| Crystal | Symmetry | Theory | Formation energy [eV/atom] |
|---|---|---|---|
| Li2Ag3 | R-3m | DFT (r2SCAN) | -0.10 |
| orthorhombic Tl₂Mo₃Te₃ | Cmcm, No. 63 | r²SCAN+rVV10 | -0.22 |